First-principles data

- isolated neutral Cu–Kr atom pair, lowest-energy state found, zero impact parameter, as a function of c.m. collision energy: scalar-relativistic r2SCAN (remark: not checked against measurements) distance of closest approach (at 1 eV) 2.000 Å, distance of closest approach (at 3 eV) 1.782 Å, distance of closest approach (at 10 eV) 1.529 Å, distance of closest approach (at 30 eV) 1.286 Å, distance of closest approach (at 100 eV) 1.019 Å, distance of closest approach (at 300 eV) 0.803 Å
- isolated neutral Ga–Ir atom pair, lowest-energy state found, zero impact parameter, as a function of c.m. collision energy: scalar-relativistic LDA (remark: not checked against measurements) distance of closest approach (at 300 eV) 0.887 Å, distance of closest approach (at 1000 eV) 0.664 Å, distance of closest approach (at 3000 eV) 0.4914 Å
- isolated neutral P–Rb atom pair, lowest-energy state found, zero impact parameter, as a function of c.m. collision energy: scalar-relativistic CCSD(T) (remark: not checked against measurements) distance of closest approach (at 1 eV) 2.253 Å, distance of closest approach (at 3 eV) 1.961 Å, distance of closest approach (at 10 eV) 1.624 Å, distance of closest approach (at 30 eV) 1.343 Å, distance of closest approach (at 100 eV) 1.045 Å, distance of closest approach (at 300 eV) 0.761 Å
- isolated neutral Na–Ba atom pair, lowest-energy state found, zero impact parameter, as a function of c.m. collision energy: scalar-relativistic MP2 (remark: not checked against measurements; less sure, as one determinant describes the pair poorly) distance of closest approach (at 3 eV) 2.280 Å